DFT results

Compound	System	Theory	Remark	Result
the gas-phase reaction LaCl2(OtBu) → LaCl2 + OtBu	-	r2SCAN-D4//PBE0-D3(BJ)	not checked against measurements	bond dissociation enthalpy at 298 K 477.8 kJ/mol
gas-phase reaction TiFCl3 → TiCl3 + F	-	CCSD(T)//PBE0-D3(BJ)	-	bond dissociation enthalpy at 298 K 530.0 kJ/mol
gas-phase reaction Ca(dmamp)2 → Ca(dmamp) + dmamp	dmamp: 1-dimethylamino-2-methyl-2-propoxo	r2SCAN-D4//PBE0-D3(BJ)	not checked against measurements	bond dissociation enthalpy at 298 K 412.2 kJ/mol
the gas-phase reaction La(hmds)3 → La(hmds)2 + hmds	hmds: bis(trimethylsilyl)amido	ωB97M(2)//PBE0-D3(BJ)	not checked against measurements	bond dissociation enthalpy at 298 K 492.5 kJ/mol
gas-phase reaction AlH2(OiPr) → AlH(OiPr) + H	-	CCSD(T)//PBE0-D3(BJ)	not checked against measurements	bond dissociation enthalpy at 298 K 355.5 kJ/mol
gas-phase reaction Si(OMe)3(OEt) → Si(OMe)3 + OEt	-	CCSD(T)//PBE0-D3(BJ)	not checked against measurements	bond dissociation enthalpy at 298 K 527.9 kJ/mol
gas-phase reaction Pt(CO)3(PF3) → Pt(CO)2(PF3) + CO	-	CCSD(T)//PBE0-D3(BJ)	not checked against measurements	bond dissociation enthalpy at 298 K 58.5 kJ/mol
gas-phase reaction TaF2 → TaF + F	-	CCSD(T)//PBE0-D3(BJ)	a ground state's spin is unsure; spin-orbit coupling is treated only roughly; the program warned about an electronic state	bond dissociation enthalpy at 298 K 654.5 kJ/mol
the gas-phase reaction SnH3(NCO) → SnH3 + NCO	-	ωB97M-V//PBE0-D3(BJ)	not checked against measurements	bond dissociation enthalpy at 298 K 376.7 kJ/mol; Gibbs energy of reaction at 298 K and 1 bar 335 kJ/mol; Gibbs energy of reaction at 500 K and 1 bar 304 kJ/mol; Gibbs energy of reaction at 700 K and 1 bar 274 kJ/mol
gas-phase reaction Y(SiH3)Cl2 → YCl2 + SiH3	-	r2SCAN-D4//PBE0-D3(BJ)	not checked against measurements	bond dissociation enthalpy at 298 K 222.4 kJ/mol
the gas-phase reaction Cu(hfac)(vtms) → Cu(vtms) + hfac	hfac: hexafluoroacetylacetonato, vtms: vinyltrimethylsilane	ωB97M-V//PBE0-D3(BJ)	not checked against measurements	bond dissociation enthalpy at 298 K 499.1 kJ/mol; Gibbs energy of reaction at 298 K and 1 bar 430 kJ/mol; Gibbs energy of reaction at 500 K and 1 bar 382 kJ/mol; Gibbs energy of reaction at 700 K and 1 bar 334 kJ/mol
gas-phase reaction NbCl5(OH2) → NbCl5 + H2O	-	ωB97M-V//PBE0-D3(BJ)	not checked against measurements	bond dissociation enthalpy at 298 K 65.3 kJ/mol; Gibbs energy of reaction at 298 K and 1 bar 27 kJ/mol; Gibbs energy of reaction at 500 K and 1 bar 2 kJ/mol; Gibbs energy of reaction at 700 K and 1 bar -22 kJ/mol
gas-phase reaction Cu(acac)(C2Me2) → Cu(acac) + butyne	C2Me2: 2-butyne, acac: acetylacetonato, butyne: 2-butyne	PBE0-D3(BJ)	this method missed its lab check	bond dissociation enthalpy at 298 K 162.4 kJ/mol; reaction entropy at 298 K and 1 bar 164 J/(mol K)
the gas-phase reaction CI3 → CI2 + I	-	r2SCAN-D4//PBE0-D3(BJ)	the program warned about an electronic state	bond dissociation enthalpy at 298 K 186.8 kJ/mol
gas-phase reaction PbEt2 → PbEt + Et	-	ωB97M-V//PBE0-D3(BJ)	-	bond dissociation enthalpy at 298 K 161.5 kJ/mol; Gibbs energy of reaction at 298 K and 1 bar 108 kJ/mol; Gibbs energy of reaction at 500 K and 1 bar 69 kJ/mol; Gibbs energy of reaction at 700 K and 1 bar 30 kJ/mol
gas-phase reaction LaBr3 → LaBr2 + Br	-	ωB97M-V//PBE0-D3(BJ)	not checked against measurements	bond dissociation enthalpy at 298 K 454.1 kJ/mol; Gibbs energy of reaction at 298 K and 1 bar 415 kJ/mol; Gibbs energy of reaction at 500 K and 1 bar 386 kJ/mol; Gibbs energy of reaction at 700 K and 1 bar 358 kJ/mol